Relaxed structures from a DFT study of interstitial Ag at the Cd core of the 30° Shockley partial in CdTe (F-43m)

They can include metastable forms and reference structures, such as a clean host or a free molecule. Learned potentials proposed many of the starting structures, and made any amorphous part.

The defect in the perfect supercell (AgCd288Te288), relaxed in r2SCAN:
577
Lattice="24.0947 -22.7167 0 24.0947 22.7167 0 0 0 18.5481" pbc="T T T"
Te 24.092 -19.877 0.001
Cd 26.768 -18.932 0.001
Te 18.739 -16.087 0.001
Te 26.767 -16.092 0.001
Cd 21.416 -15.142 0.001
Cd 29.441 -15.149 0.004
Te 13.386 -12.302 0
Te 21.415 -12.303 0
Te 29.435 -12.308 0.003
Cd 16.063 -11.356 0
Cd 24.09 -11.357 0.001
Cd 32.098 -11.35 0.029
Te 16.063 -8.517 0
Te 24.093 -8.518 0
Cd 10.71 -7.571 0
Cd 18.739 -7.571 0
Cd 26.767 -7.571 0.002
Cd 34.796 -7.566 0.023
Te 10.709 -4.731 0
Te 18.741 -4.732 0
Te 26.771 -4.733 0
Te 42.834 -4.731 0.005
Cd 5.356 -3.786 0.001
Cd 13.386 -3.787 0.001
Cd 21.417 -3.788 0
Cd 29.444 -3.782 0.002
Cd 37.464 -3.761 0.03
Te 5.354 -0.946 0.001
Te 13.386 -0.946 0
Te 21.419 -0.947 0
Te 29.45 -0.945 0
Te 37.48 -0.931 0.004
Te 45.511 -0.945 0.001
Cd 0.001 0.001 0.001
Cd 8.031 -0.003 0.001
Cd 16.064 -0.006 0.001
Cd 24.096 -0.003 0
Cd 32.125 0.004 0.002
Cd 40.16 0.011 0.005
Te 8.03 2.839 0.001
Te 16.066 2.838 0.003
Te 24.099 2.837 0
Te 32.128 2.841 0
Te 40.158 2.847 0.001
Cd 10.707 3.778 0.002
Cd 26.776 3.785 0
Cd 34.803 3.792 0.001
Cd 42.836 3.792 0.001
Te 10.708 6.626 0.005
Te 26.776 6.624 0
Te 34.804 6.629 0.001
Cd 21.431 7.563 0
Cd 29.454 7.573 0
Cd 37.481 7.577 0
Te 29.451 10.412 0.001
Cd 24.104 11.358 -0.002
Cd 32.129 11.36 0
Te 24.098 14.197 0.004
Te 32.127 14.199 0.001
Cd 26.778 15.146 0.002
Cd 18.762 15.152 -0.002
Te 26.772 17.984 0.001
Cd 21.423 18.935 0.004
Cd 16.121 11.318 0.098
Cd 22.755 -18.928 2.319
Te 22.753 -16.09 2.319
Te 30.783 -16.094 2.32
Cd 17.401 -15.14 2.319
Cd 25.429 -15.145 2.32
Te 17.401 -12.302 2.319
Te 25.427 -12.306 2.32
Te 33.466 -12.31 2.319
Cd 12.049 -11.356 2.319
Cd 20.077 -11.356 2.319
Cd 28.099 -11.358 2.325
Cd 36.131 -11.349 2.334
Te 12.047 -8.517 2.319
Te 20.078 -8.517 2.319
Te 28.111 -8.519 2.318
Te 36.139 -8.516 2.329
Cd 14.725 -7.571 2.319
Cd 22.754 -7.572 2.319
Cd 30.783 -7.569 2.321
Cd 38.807 -7.564 2.335
Te 6.693 -4.732 2.319
Te 14.725 -4.731 2.319
Te 22.756 -4.733 2.318
Te 30.787 -4.732 2.318
Te 38.825 -4.731 2.32
Cd 9.37 -3.787 2.319
Cd 17.402 -3.788 2.319
Cd 25.432 -3.786 2.319
Cd 33.461 -3.783 2.321
Cd 41.503 -3.774 2.326
Te 1.338 -0.946 2.32
Te 9.369 -0.947 2.319
Te 17.403 -0.947 2.319
Te 25.435 -0.948 2.318
Te 33.466 -0.946 2.318
Te 41.498 -0.94 2.321
Cd 4.016 -0.001 2.319
Cd 12.047 -0.005 2.319
Cd 20.081 -0.004 2.318
Cd 28.111 0 2.319
Cd 36.138 0.012 2.325
Cd 44.177 0.006 2.321
Te 4.013 2.839 2.319
Te 12.046 2.838 2.32
Te 20.082 2.838 2.317
Te 28.114 2.839 2.318
Te 36.142 2.847 2.321
Te 44.172 2.843 2.319
Cd 6.69 3.781 2.32
Cd 14.723 3.778 2.319
Cd 22.761 3.781 2.318
Cd 30.79 3.788 2.319
Cd 38.819 3.793 2.32
Te 14.722 6.626 2.32
Te 22.762 6.622 2.318
Te 30.79 6.626 2.319
Te 38.819 6.63 2.319
Cd 17.407 7.534 2.321
Cd 9.361 7.563 2.326
Cd 25.442 7.57 2.318
Cd 33.467 7.575 2.319
Te 25.436 10.41 2.317
Te 33.466 10.414 2.318
Cd 20.117 11.367 2.322
Cd 28.115 11.359 2.318
Te 20.078 14.201 2.321
Te 28.112 14.198 2.32
Cd 22.763 15.149 2.321
Cd 30.79 15.145 2.319
Te 22.757 17.986 2.321
Cd 25.438 18.933 2.32
Te 17.437 10.388 2.366
Te 24.093 -19.875 4.637
Cd 26.77 -18.931 4.638
Te 18.739 -16.088 4.637
Te 26.769 -16.091 4.638
Cd 21.416 -15.142 4.638
Cd 29.443 -15.146 4.639
Te 13.386 -12.302 4.638
Te 21.415 -12.303 4.638
Te 29.448 -12.306 4.637
Cd 16.062 -11.355 4.637
Cd 24.091 -11.357 4.64
Cd 32.121 -11.359 4.639
Te 16.063 -8.516 4.637
Te 24.095 -8.518 4.637
Te 32.124 -8.52 4.637
Cd 10.71 -7.571 4.637
Cd 18.74 -7.572 4.638
Cd 26.77 -7.571 4.637
Te 10.709 -4.732 4.637
Te 18.741 -4.732 4.638
Te 26.773 -4.733 4.637
Te 34.805 -4.729 4.638
Te 42.839 -4.728 4.64
Cd 5.356 -3.786 4.638
Cd 13.386 -3.788 4.637
Cd 21.418 -3.788 4.637
Cd 29.447 -3.785 4.638
Cd 37.48 -3.78 4.641
Te 5.353 -0.947 4.638
Te 13.386 -0.947 4.637
Te 21.42 -0.948 4.636
Te 29.451 -0.947 4.637
Te 37.482 -0.944 4.637
Te 45.513 -0.943 4.638
Cd 0.002 0.003 4.638
Cd 8.031 -0.003 4.638
Cd 16.063 -0.004 4.637
Cd 24.097 -0.003 4.637
Cd 32.126 0.003 4.637
Cd 40.158 0.008 4.64
Te 8.029 2.838 4.638
Te 16.064 2.839 4.636
Te 24.099 2.837 4.636
Te 32.128 2.84 4.637
Te 40.158 2.844 4.638
Cd 10.706 3.778 4.639
Cd 18.744 3.774 4.638
Cd 26.776 3.785 4.637
Cd 34.803 3.792 4.64
Cd 42.835 3.791 4.638
Te 10.707 6.621 4.639
Te 18.749 6.617 4.641
Te 26.776 6.624 4.636
Te 34.804 6.629 4.638
Cd 13.38 7.563 4.642
Cd 21.427 7.566 4.636
Cd 29.454 7.573 4.637
Cd 37.481 7.577 4.638
Te 13.385 10.407 4.636
Te 21.43 10.408 4.641
Te 29.453 10.412 4.636
Cd 24.109 11.359 4.639
Cd 32.13 11.361 4.636
Te 16.069 14.201 4.636
Te 24.097 14.198 4.638
Te 32.127 14.199 4.638
Cd 26.776 15.146 4.638
Cd 18.748 15.154 4.644
Te 26.773 17.985 4.638
Cd 21.424 18.938 4.64
Cd 34.793 -7.564 4.651
Cd 16.052 11.367 4.656
Te 17.412 10.405 6.95
Cd 22.756 -18.928 6.956
Te 22.754 -16.089 6.956
Te 30.784 -16.094 6.956
Cd 17.401 -15.141 6.956
Cd 25.43 -15.144 6.956
Te 17.4 -12.302 6.956
Te 25.433 -12.305 6.956
Te 33.463 -12.309 6.955
Cd 12.047 -11.356 6.956
Cd 20.076 -11.356 6.956
Cd 28.108 -11.359 6.956
Cd 36.134 -11.36 6.955
Te 12.047 -8.517 6.956
Te 20.079 -8.517 6.956
Te 28.109 -8.52 6.956
Te 36.147 -8.521 6.956
Cd 14.725 -7.572 6.956
Cd 22.755 -7.571 6.956
Cd 30.781 -7.571 6.955
Cd 38.819 -7.564 6.956
Te 6.693 -4.732 6.956
Te 14.724 -4.732 6.956
Te 22.757 -4.732 6.956
Te 30.789 -4.733 6.955
Te 38.823 -4.729 6.956
Cd 9.371 -3.787 6.956
Cd 17.401 -3.787 6.956
Cd 25.433 -3.787 6.955
Cd 33.462 -3.779 6.955
Cd 41.499 -3.776 6.957
Te 1.338 -0.945 6.956
Te 9.369 -0.947 6.956
Te 17.402 -0.946 6.956
Te 25.435 -0.948 6.955
Te 33.466 -0.944 6.956
Te 41.498 -0.941 6.957
Cd 4.016 0 6.956
Cd 12.047 -0.005 6.956
Cd 20.081 -0.009 6.955
Cd 28.111 0 6.955
Cd 36.143 0.004 6.957
Cd 44.176 0.006 6.956
Te 4.013 2.839 6.956
Te 12.047 2.837 6.956
Te 20.085 2.832 6.954
Te 28.113 2.839 6.955
Te 36.143 2.841 6.956
Te 44.173 2.843 6.956
Cd 6.69 3.782 6.956
Cd 14.724 3.777 6.955
Cd 22.762 3.781 6.955
Cd 30.789 3.787 6.956
Cd 38.819 3.792 6.956
Te 14.726 6.621 6.955
Te 22.763 6.622 6.954
Te 30.79 6.626 6.956
Te 38.819 6.629 6.956
Cd 9.363 7.566 6.956
Cd 17.402 7.562 6.953
Cd 25.441 7.57 6.955
Cd 33.466 7.576 6.956
Te 25.443 10.41 6.955
Te 33.465 10.414 6.956
Cd 20.089 11.362 6.954
Cd 28.121 11.36 6.956
Te 20.084 14.199 6.957
Te 28.111 14.199 6.957
Cd 22.765 15.149 6.956
Cd 30.789 15.145 6.956
Te 22.759 17.986 6.957
Cd 25.438 18.933 6.957
Cd 16.05 11.369 9.24
Te 24.093 -19.875 9.274
Cd 26.77 -18.931 9.274
Te 18.739 -16.088 9.274
Te 26.769 -16.091 9.274
Cd 21.416 -15.142 9.274
Cd 29.444 -15.146 9.273
Te 13.386 -12.302 9.274
Te 21.415 -12.303 9.274
Te 29.449 -12.306 9.275
Cd 16.062 -11.356 9.274
Cd 24.09 -11.357 9.272
Cd 32.122 -11.359 9.271
Te 16.063 -8.517 9.274
Te 24.094 -8.518 9.274
Te 32.124 -8.52 9.274
Cd 10.71 -7.571 9.274
Cd 18.739 -7.571 9.274
Cd 26.769 -7.571 9.274
Cd 34.792 -7.563 9.259
Te 10.708 -4.732 9.275
Te 18.74 -4.732 9.274
Te 26.772 -4.733 9.274
Te 34.805 -4.729 9.274
Te 42.839 -4.728 9.273
Cd 5.356 -3.786 9.275
Cd 13.386 -3.788 9.275
Cd 21.418 -3.788 9.274
Cd 29.447 -3.784 9.272
Cd 37.48 -3.781 9.272
Te 5.353 -0.947 9.275
Te 13.386 -0.947 9.275
Te 21.419 -0.948 9.275
Te 29.45 -0.946 9.274
Te 37.482 -0.945 9.276
Te 45.513 -0.943 9.275
Cd 0.002 0.003 9.274
Cd 8.031 -0.004 9.274
Cd 16.063 -0.004 9.274
Cd 24.096 -0.003 9.273
Cd 32.126 0.002 9.274
Cd 40.158 0.008 9.274
Te 8.029 2.837 9.274
Te 16.064 2.839 9.275
Te 24.098 2.837 9.274
Te 32.128 2.84 9.274
Te 40.158 2.844 9.275
Cd 10.705 3.778 9.273
Cd 18.745 3.771 9.27
Cd 26.776 3.785 9.274
Cd 34.803 3.792 9.272
Cd 42.835 3.791 9.274
Te 10.707 6.621 9.273
Te 18.75 6.614 9.264
Te 26.776 6.625 9.274
Te 34.804 6.629 9.274
Cd 13.38 7.562 9.268
Cd 21.428 7.565 9.272
Cd 29.454 7.573 9.274
Cd 37.481 7.577 9.274
Te 13.385 10.406 9.275
Te 21.433 10.407 9.265
Te 29.452 10.412 9.276
Cd 24.111 11.36 9.271
Cd 32.129 11.361 9.275
Te 16.069 14.202 9.276
Te 24.096 14.198 9.276
Te 32.127 14.199 9.275
Cd 26.776 15.146 9.275
Cd 18.748 15.154 9.27
Te 26.773 17.985 9.275
Cd 21.424 18.937 9.274
Te 17.447 10.38 11.52
Cd 22.755 -18.928 11.592
Te 22.753 -16.09 11.592
Te 30.784 -16.094 11.592
Cd 17.401 -15.14 11.592
Cd 25.429 -15.145 11.592
Te 17.401 -12.302 11.592
Te 25.427 -12.306 11.591
Te 33.467 -12.31 11.592
Cd 12.049 -11.356 11.593
Cd 20.077 -11.356 11.592
Cd 28.099 -11.358 11.586
Cd 36.131 -11.347 11.576
Te 12.047 -8.517 11.593
Te 20.078 -8.517 11.593
Te 28.11 -8.519 11.593
Te 36.137 -8.515 11.585
Cd 14.724 -7.571 11.593
Cd 22.754 -7.572 11.592
Cd 30.783 -7.568 11.59
Cd 38.804 -7.565 11.578
Te 6.693 -4.732 11.594
Te 14.725 -4.731 11.593
Te 22.756 -4.733 11.593
Te 30.787 -4.731 11.593
Te 38.825 -4.732 11.593
Cd 9.37 -3.787 11.593
Cd 17.402 -3.788 11.593
Cd 25.432 -3.786 11.592
Cd 33.46 -3.783 11.591
Cd 41.503 -3.775 11.587
Te 1.338 -0.946 11.593
Te 9.369 -0.947 11.593
Te 17.403 -0.947 11.592
Te 25.435 -0.947 11.592
Te 33.466 -0.946 11.594
Te 41.497 -0.941 11.593
Cd 4.016 -0.001 11.593
Cd 12.046 -0.005 11.593
Cd 20.081 -0.004 11.593
Cd 28.111 0 11.591
Cd 36.138 0.012 11.587
Cd 44.177 0.006 11.593
Te 4.013 2.839 11.593
Te 12.046 2.838 11.592
Te 20.082 2.838 11.593
Te 28.113 2.839 11.592
Te 36.142 2.847 11.592
Te 44.172 2.843 11.593
Cd 6.69 3.781 11.592
Cd 14.723 3.779 11.592
Cd 22.761 3.78 11.592
Cd 30.79 3.788 11.592
Cd 38.819 3.793 11.592
Te 14.721 6.626 11.592
Te 22.762 6.622 11.591
Te 30.79 6.626 11.593
Te 38.819 6.63 11.592
Cd 17.409 7.526 11.585
Cd 9.362 7.563 11.586
Cd 25.442 7.571 11.592
Cd 33.467 7.575 11.593
Te 25.436 10.41 11.594
Te 33.466 10.414 11.593
Cd 20.125 11.367 11.585
Cd 28.115 11.359 11.594
Te 20.077 14.201 11.593
Te 28.112 14.198 11.593
Cd 22.762 15.149 11.593
Cd 30.79 15.145 11.593
Te 22.757 17.986 11.593
Cd 25.437 18.933 11.594
Cd 16.139 11.305 13.784
Te 24.092 -19.877 13.911
Cd 26.768 -18.933 13.911
Te 18.739 -16.087 13.911
Te 26.766 -16.093 13.911
Cd 21.416 -15.142 13.911
Cd 29.441 -15.15 13.908
Te 13.386 -12.302 13.911
Te 21.415 -12.303 13.911
Te 29.434 -12.308 13.908
Cd 16.063 -11.355 13.911
Cd 24.09 -11.357 13.911
Cd 32.097 -11.349 13.88
Te 16.063 -8.516 13.911
Te 24.093 -8.518 13.911
Te 32.126 -8.516 13.914
Cd 10.71 -7.571 13.911
Cd 18.74 -7.572 13.911
Cd 26.767 -7.571 13.909
Cd 34.795 -7.566 13.892
Te 10.709 -4.732 13.912
Te 18.74 -4.732 13.911
Te 26.771 -4.733 13.911
Te 34.801 -4.733 13.915
Te 42.834 -4.733 13.909
Cd 5.356 -3.786 13.912
Cd 13.386 -3.787 13.912
Cd 21.417 -3.788 13.911
Cd 29.444 -3.783 13.909
Cd 37.463 -3.76 13.882
Te 5.353 -0.946 13.912
Te 13.386 -0.946 13.912
Te 21.419 -0.947 13.911
Te 29.45 -0.945 13.911
Te 37.479 -0.93 13.909
Te 45.511 -0.946 13.912
Cd 0 0.001 13.911
Cd 8.031 -0.002 13.911
Cd 16.064 -0.006 13.91
Cd 24.096 -0.003 13.911
Cd 32.124 0.004 13.91
Cd 40.16 0.011 13.909
Te 8.031 2.84 13.911
Te 16.066 2.838 13.909
Te 24.099 2.837 13.91
Te 32.128 2.841 13.911
Te 40.158 2.846 13.911
Cd 10.708 3.779 13.909
Cd 18.744 3.778 13.912
Cd 26.776 3.784 13.911
Cd 34.803 3.792 13.911
Cd 42.835 3.792 13.911
Te 10.709 6.627 13.907
Te 18.747 6.625 13.914
Te 26.776 6.624 13.911
Te 34.804 6.629 13.911
Cd 13.389 7.547 13.918
Cd 21.431 7.563 13.91
Cd 29.454 7.573 13.911
Cd 37.481 7.576 13.911
Te 13.394 10.418 13.92
Te 21.42 10.406 13.914
Te 29.451 10.412 13.912
Cd 24.104 11.358 13.913
Cd 32.129 11.36 13.911
Te 16.059 14.188 13.921
Te 24.097 14.197 13.91
Te 32.127 14.199 13.912
Cd 26.778 15.145 13.911
Cd 18.764 15.151 13.919
Te 26.772 17.984 13.912
Cd 21.423 18.934 13.911
Cd 22.757 -18.927 16.23
Te 22.754 -16.089 16.23
Te 30.774 -16.1 16.23
Cd 17.401 -15.14 16.23
Cd 25.43 -15.144 16.23
Te 17.401 -12.302 16.23
Te 25.428 -12.305 16.23
Te 33.387 -12.333 16.228
Cd 12.048 -11.356 16.23
Cd 20.077 -11.356 16.23
Cd 28.101 -11.356 16.23
Cd 36.004 -11.407 16.23
Te 12.047 -8.517 16.23
Te 20.078 -8.517 16.23
Te 28.107 -8.518 16.23
Te 36.154 -8.527 16.231
Cd 14.725 -7.571 16.23
Cd 22.754 -7.572 16.23
Cd 30.776 -7.566 16.23
Cd 38.82 -7.429 16.232
Te 6.692 -4.732 16.23
Te 14.725 -4.731 16.23
Te 22.756 -4.733 16.23
Te 30.784 -4.73 16.23
Te 38.819 -4.652 16.23
Cd 9.37 -3.787 16.23
Cd 17.402 -3.787 16.23
Cd 25.432 -3.786 16.23
Cd 33.454 -3.776 16.23
Cd 41.531 -3.761 16.231
Te 1.336 -0.946 16.23
Te 9.368 -0.947 16.23
Te 17.402 -0.946 16.23
Te 25.435 -0.947 16.229
Te 33.464 -0.942 16.23
Te 41.5 -0.931 16.231
Cd 4.014 -0.003 16.23
Cd 12.046 -0.006 16.23
Cd 20.081 -0.005 16.229
Cd 28.11 0.001 16.229
Cd 36.138 0.01 16.23
Cd 44.181 0.011 16.231
Te 4.01 2.836 16.23
Te 12.044 2.838 16.23
Te 20.083 2.837 16.229
Te 28.113 2.839 16.23
Te 36.142 2.845 16.23
Te 44.174 2.847 16.23
Cd 6.686 3.775 16.23
Cd 14.725 3.762 16.23
Cd 22.763 3.779 16.229
Cd 30.79 3.788 16.23
Cd 38.819 3.793 16.23
Te 14.726 6.613 16.231
Te 22.763 6.621 16.229
Te 30.79 6.626 16.23
Te 38.819 6.63 16.23
Cd 9.359 7.53 16.23
Cd 17.399 7.548 16.229
Cd 25.442 7.569 16.229
Cd 33.467 7.575 16.23
Te 17.392 10.419 16.223
Te 25.438 10.409 16.23
Te 33.466 10.414 16.23
Cd 20.101 11.37 16.23
Cd 28.117 11.359 16.23
Ag 14.716 12.305 16.188
Te 20.091 14.202 16.233
Te 28.111 14.198 16.231
Cd 30.79 15.145 16.23
Cd 22.779 15.152 16.231
Te 22.756 17.987 16.231
Cd 25.437 18.933 16.231
Te 32.127 -8.516 18.545
Te 34.802 -4.733 18.544
Cd 18.744 3.778 18.546
Te 18.747 6.626 18.544
Cd 13.387 7.549 18.544
Te 13.389 10.419 18.537
Te 21.42 10.406 18.544
Te 16.058 14.194 18.539
